DFT results

Task: estimate the harmonic transition-state theory on RPBE//rev-vdW-DF2 result for the reaction Al(N(CH3)2)2* + CuI* → Al(N(CH3)2)2I* + Cu* on Al-terminated θ-CuAl2(001) (remark: the surface itself rearranges).
Answer: common logarithm of the rate constant of the back reaction in s⁻¹ per site, at 300 °C and unit coverages 8.2

Q: What does PBE0-D3(BJ)//ωB97X-D3(BJ) give for the Mg(OH)⁺ + F + 2e⁻ channel in electron ionization of gaseous MgF(OH) (remark: not checked against measurements)?
A: The thermochemical onset at 0 K is 13.33 eV.

Q: What does transition-state theory on ωB97M-V//r2SCAN+rVV10 give for bis(ethylcyclopentadienyl)ruthenium adsorbed on a full inhibitor layer of acetylacetone (enol) (bound by Hacac + OH* → C5H7O2* + H2O; 3.0 per nm²), less one molecule per cell, on hydroxylated monoclinic ZrO2(-111), with 4.5 bridging OH per nm² (1.33 nm² cell) (remark: not checked against measurements; the reference layer relaxed to a lower form; with estimated vibrations)?
A: The activation energy of non-dissociative desorption at 250 °C (Arrhenius) is 0.94 eV, the 150 °C rate constant for desorption as the intact molecule, as log10(k/s⁻¹) is 7.1, the 250 °C rate constant for desorption as the intact molecule, as log10(k/s⁻¹) is 9.2 and the 350 °C rate constant for desorption as the intact molecule, as log10(k/s⁻¹) is 10.6.

Q: What does CCSD(T)//ωB97X-D3(BJ) give for Cl⁻ formation from gaseous ScCl3(CO) by electron-induced ion-pair dissociation, leaving ScCl2(CO)⁺ (remark: not checked against measurements)?
A: The thermochemical onset at 0 K is 8.47 eV.

Task: estimate the r²SCAN result for an O atom (bonded to 3 Ga; 3.21 Å from the defect) at interstitial H (charge -1; as a hydroxyl; nearest metals Ga at 2.5 Å, Ga at 2.7 Å, In at 2.8 Å, In at 3.0 Å and Ga at 3.2 Å) in amorphous mixed oxide of indium, gallium and zinc in the atomic proportions 2:3:1 (remark: such values missed their lab check; a learned potential made the glass; it may ionize in a larger cell; metals trap two of the electrons, and in HSE06 such forms are almost never as stable as charge +1).
Answer: nuclear quadrupole coupling constant C_Q of ¹⁷O 5.97 MHz and quadrupolar asymmetry 0.51

Q: What does ωB97X-D3(BJ) give for the gas-phase TS for protolytic formation of MoCl3I from MoCl4 and HI with release of HCl (on the triplet surface)?
A: The imaginary frequency magnitude is 161 cm^-1, the Hirshfeld charge of the first reactant fragment is 0.09 e and the summed atomic spin populations Σρ_spin of the reactant 1 fragment is 1.88.

Q: What does PBE0-D3(BJ) give for the gas-phase reaction Pt(dmap)2 + H2O → Pt(OH)(dmap) + Hdmap (dmap: 1-dimethylamino-2-propoxo) (remark: not checked against measurements; the saddle lies below the separated products; the barrier from the reactants' complex may be much higher)?
A: The single-step enthalpy barrier at 298 K from separated reactants is 90.2 kJ/mol and the entropy of activation at 298 K and 1 bar (elementary step, from separated reactants) is -151 J/(mol K).

Task: estimate the ωB97M-V//ωB97X-D3(BJ) result for gaseous Ni(MeCp)H⁻ (anion of: hydrido(methylcyclopentadienyl)nickel).
Answer: ground-state 2S + 1 value 2

Q: What does r²SCAN give for the 19 O atoms (those within 4 Å of the defect) at an O vacancy holding one H (charge -1; as H on metal; the missing O was bonded to 2 Ga and 1 Zn; nearest metals In at 2.0 Å, In at 2.1 Å, In at 2.4 Å, Ga at 2.8 Å and Ga at 3.5 Å) in amorphous InGaZnO4 (remark: not checked against measurements; a learned potential made the glass; it may ionize in a larger cell; metals trap two of the electrons, and in HSE06 such forms are almost never as stable as charge +1; without the cell's charged background, about 0.2 eV higher per unit of positive charge)?
A: The initial-state ⟨E_B(defect) − E_B(no defect)⟩ for the O 1s level of the same atoms is -0.23 eV.

Q: What does ωB97M-V//ωB97X-D3(BJ) give for H⁻ formation from gaseous MgH(OH) by electron-induced ion-pair dissociation, leaving Mg(OH)⁺ (remark: not checked against measurements)?
A: The thermochemical onset at 0 K is 9.65 eV.

Q: What does rev-vdW-DF2//r2SCAN+rVV10 give for the reaction Sc* + 3 F* + 3 Al(CH3)3(g) → Sc vacancy + Sc(CH3)3(g) + 3 AlF(CH3)2(g) at a top Sc atom (originally bonded to 5 F) on ScF3(100) at its fivefold site (1.62 nm² cell) (remark: r2SCAN+rVV10 missed its lab check on which materials etch; the vacancy's form may be peculiar to r2SCAN+rVV10)?
A: The ΔE_rxn per atom removed (overall reaction) is 6.74 eV.

Q: What does vdW-DF2 give for MoO2Cl2 adsorbed on bare Pd(111) (coverage 0.95 per nm², intact) (remark: at best metastable, as a reacted form is lower in r2SCAN+rVV10)?
A: The closest bonding distance of adsorbate Mo to surface Pd is 2.69 angstrom.

Task: estimate the ωB97X-D3(BJ) result for the product complex of the gas-phase abstraction MoH2Cp2 + H → MoHCp2 + H2 (doublet).
Answer: Mo-H bond length (bond that breaks during the reaction) 3.41 angstrom, Mayer bond order (MBO) of the Mo–H bond cleaved during the reaction 0.02, internuclear distance R(H–H) of the bond created by the reaction 0.76 angstrom and bond order (Mayer) of the H-H bond created by the reaction 0.97

Task: estimate the HISS result for As_{O} in beta-Ga2O3 (C2/m) (3-fold Ga-coordinated O site, mean distance 1.91 Å, total magnetic moment 0 μB for q = +3 and 1 μB for q = +2, metastable configuration for q = +3) (remark: it has rearranged away from the named sites; one charge is never the lowest (negative U); the carrier changes its orbital on the way; the host also self-traps holes; such barriers missed their lab check, and real ones can be far lower).
Answer: classical hole capture barrier at charge +2 from the configuration coordinate diagram 0.46 eV and Marcus barrier height for hole trapping at the defect with charge +2 0.13 eV

Q: What does r²SCAN give for beryllium- and tin-codoped wurtzite GaN, with 16.7% and 16.7% of cation sites occupied, respectively (zero external stress, random alloy modelled by one Ga32Be8Sn8N48 SQS) (remark: not checked against measurements)?
A: The static relative permittivity ε_r normal to c at constant strain is 10.76 and the low-frequency dielectric constant for E ∥ c, clamped cell is 12.02.

Task: estimate the rev-vdW-DF2//r2SCAN+rVV10 result for the etch step *Ti + *OH + HF(g) → *Ti-F + H2O(g) (HF turning OH into H2O; once the site has reacted with 1 HF) on bare TiO2 anatase (101) (1.16 nm² surface cell) (remark: not checked against measurements; a better way to the gas may need less; the barrier may be largely the molecule's release from another site).
Answer: overall energy barrier, desorption included (largest energy rise from any state to any later state) 0.73 eV

Q: What does scalar-relativistic r2SCAN give for the isolated neutral Pd–Lu diatomic system (most stable electronic state found, plus sign indicates excess positive charge on the Lu side)?
A: The μ(R = 1.4 Å) is 1.11 D, the μ(R = 1.5 Å) is 1.15 D, the μ(R = 1.6 Å) is 1.31 D, the μ(R = 1.8 Å) is 1.81 D, the μ(R = 2 Å) is 2.25 D and the μ(R = 2.2 Å) is 2.55 D.

Task: estimate the PBEsol on r2SCAN geometries result for the O primary knock-on atom (PKA) in Al2O3 (corundum, CN = 4 (Al), 190 atoms, 0 K, one run with E_PKA = 32.6 eV, direction [-0.57 1 -0.43 -0.25], 48° off a PKA-to-ligand vector, impact parameter b = 1.1 Å to O 4.5 Å ahead) (remark: not checked against measurements).
Answer: stored energy E_stored of the displacement damage after structural relaxation 10.61 eV

Task: estimate the r2SCAN+rVV10 result for the etch step (*O)2Si(OH)2 + HF(g) → (*O)SiF(OH)2 + *OH (HF breaking the Si-O back bond; once the site has reacted with 1 H2O) on amorphous SiO2 with 4.1 OH per nm² (at the Si that starts bonded to O at 1.61, O at 1.63, O at 1.63 and O at 1.63 Å, whose 1.63 Å bond breaks, 1.45 nm² cell) (remark: one patch of a glass that a learned potential made; one site of one small amorphous model; the surface is metastable, as it has a lower form).
Answer: equilibrium length of the product's new Si-F bond 1.59 angstrom and equilibrium length of the product's new O-H bond 0.96 angstrom

Q: What does ωB97X-D3(BJ) give for gaseous GeMe2(vinyl)⁺ (singlet, cation of: dimethyl(vinyl)germanium)?
A: The energy of zero-point vibrations is 3.158 eV.

Task: estimate the HSE06 on r2SCAN geometries result for amorphous BN (sp²-bonded) containing one interstitial Li atom (charge state q = +1, electron chemical potential at midgap, average over the cells' most stable sites) (remark: not checked against measurements; the glass is a bond-switching model; the glass settled further in some cells).
Answer: dissolution energy with respect to a free Li atom -3.43 eV

Q: What does ωB97M(2)//PBE0-D3(BJ) give for the gas-phase reaction Ru(EtCp)Me(CO)2 + NH3 → RuMe(NH2)(CO)2 + EtCpH (remark: not checked against measurements; the saddle lies below the separated products; the barrier from the reactants' complex may be much higher)?
A: The single-step enthalpy barrier at 298 K from separated reactants is 174.4 kJ/mol.

Task: estimate the r2SCAN-D4//ωB97X-D3(BJ) result for the gas-phase dissociation InMe2(SH) → InMe2 + SH (remark: not checked against measurements).
Answer: bond dissociation energy at 0 K 3.31 eV

Q: What does HSE06 on r2SCAN+rVV10 geometries give for Mo-substituted ZrO2 in the antipolar orthorhombic Pbca structure with 12.5% dopant and 6.25% compensating vacancies, both on the cation sublattice (zero external stress, random alloy modelled by one Zr26Mo4O64 SQS) (remark: not checked against measurements)?
A: The calculated VBM–CBM gap (counting any defect levels) is 3.02 eV.

Q: What does r2SCAN + Landauer transport give for Zn at the Σ5 [001] symmetric tilt grain boundary with (210) boundary plane in fcc Rh (substitutional at Rh site, 6.19 solute atoms/nm²) (remark: this method missed its lab check on pure metals' clean boundaries; may not be converged)?
A: The solute-induced increase in specific grain boundary resistance is 0.401 fΩ m², the area-specific resistance is 0.710 fΩ m², the mean probability of electron backscattering at the interface is 62.6 % and the Landauer conductance divided by cross-sectional area is 0.8817 ×10¹⁵ S/m².

Task: estimate the ωB97M-V//ωB97X-D3(BJ) result for the gas-phase dissociative electron attachment e⁻ + P(OMe) → P + OCH3⁻ (remark: not checked against measurements).
Answer: thermochemical onset at 0 K 1.85 eV

Q: What does RPBE//rev-vdW-DF2 give for the reaction Ta(CH3NCH2)(N(CH3)2)4* → Ta(N(CH3)2)4* + CH3NCH2* on Al-terminated Al3Ta(110)?
A: The transition-state energy relative to the adsorbed reactant is 0.48 eV.

Q: What does PBEsol ΔSCF on HSE06 geometries give for an O atom (bonded to 2 Si at 1.63 to 1.64 Å with an angle of 147°; 2.7 Å from the defect's centre; 2.7 Å into the amorphous Si4O5N2 from the interface) at a Si dangling bond (backed by three Si, a model of the Pb1 centre) with added OH (charge 0; 0.1 Å into the amorphous Si4O5N2 from the interface) in a stack of Si(001)–Si4O5N2 interface (remark: atoms' shifts narrowly missed their lab check; one small model of the interface)?
A: The oxygen 1s binding energy minus its average over the interior of the amorphous Si4O5N2 lacking the defect is 0.08 eV, the O 1s core-level shift in the initial-state approximation, relative to the average for atoms inside the amorphous Si4O5N2 in the absence of the defect is 0.26 eV and the O 1s final-state shift, referenced to the mean peak position in the interior of the pristine amorphous Si4O5N2 is -0.18 eV.

Task: estimate the PBEsol with a finer k-mesh on r2SCAN+rVV10 geometries result for a shorted capacitor of polar (Pca21) Hf0.5Zr0.5O2 (001) between TaN(001) electrodes (8 cation planes thick, ordered alloy, rock-salt TaN strained to fit the film, abrupt single-domain model, polarization counted from cubic fluorite) (remark: the same calculation in HSE06 missed its lab check; the electrode is strained by up to 6.9%).
Answer: electron SBH at the interface on the tail side of the polarization vector 1.18 eV, conduction-band offset from the electrode Fermi level (P toward the interface) 0.92 eV, p-type Schottky barrier with polarisation pointing away from the interface 2.85 eV and depth of the valence-band maximum below the electrode Fermi level (P toward the interface) 3.12 eV

Q: What does rev-vdW-DF2//r2SCAN+rVV10 give for the removal of one surface atom as SiCl(g) on 2×1-reconstructed Si0.5Ge0.5(100) surface, one H per dimer atom, after 4.9 H per square nanometre are replaced by Cl (1.23 nm² surface cell) (remark: not checked against measurements; an upper bound; one random arrangement of the alloy)?
A: The lowest removal energy found among the sites, with any ligands supplied by the surface is 4.97 eV.

Task: estimate the r2SCAN+rVV10//rev-vdW-DF2 result for Mo(CH3C(O)CC(CH3)O) adsorbed on Mo(110) (remark: the same calculation in rev-vdW-DF2 missed its lab check).
Answer: energy of formation from Mo(s), CH4(g), H2O(g) and H2(g) 4.39 eV

Task: estimate the scalar-relativistic LDA result for the isolated neutral P–Ni diatomic system (lowest state found, impact parameter b = 0, vs. E_cm) (remark: not checked against measurements).
Answer: minimum interatomic separation R_min in a collision at 1000 eV 0.4646 angstrom and minimum interatomic separation R_min in a collision at 3000 eV 0.3112 angstrom